Calculated properties

According to PBEsol, In2Al5As5P2 (R3m, #160) has a directionally averaged hole effective mass (harmonic mean) of 0.209 mₑ, a GH of 36.57 GPa, a Young's modulus E in the Hill approximation of 93.49 GPa, an elastic stiffness c11 of 125.5 GPa and an elastic stiffness c12 of 45.37 GPa.
At the GLLB-SC level, Hf2ZrN4 (hafnium zirconium nitride) (C2/m, #12) (remark: doubtful) shows a directionally averaged hole effective mass (harmonic mean) of 0.769 mₑ.
According to r2SCAN, GaAl4PN4 (P1, #1) (remark: doubtful) has a directionally averaged hole effective mass (harmonic mean) of 1.242 mₑ.
According to r²SCAN+rVV10, SnSi5C6 (C222, #21) has a directionally averaged hole effective mass (harmonic mean) of 0.498 mₑ.
At the r2SCAN level, ZnAt2 (I-42d, #122) shows a directionally averaged hole effective mass (harmonic mean) of 0.518 mₑ.
At the PBEsol level, PbCd2Se3 (lead cadmium selenide) (Imm2, #44) (remark: doubtful) shows a directionally averaged hole effective mass (harmonic mean) of 0.891 mₑ.
At the LDA level, RbKCaH4 (rubidium potassium calcium hydride) (I4mm, #107) shows a directionally averaged hole effective mass (harmonic mean) of 1.302 mₑ, a GH of 14.59 GPa, a Young's modulus E in the Hill approximation of 36.85 GPa, an elastic stiffness c11 of 53.36 GPa and an elastic stiffness c12 of 9.99 GPa.
According to r²SCAN+rVV10, HgMg4S2Te3 (R3m, #160) has a directionally averaged hole effective mass (harmonic mean) of 0.278 mₑ.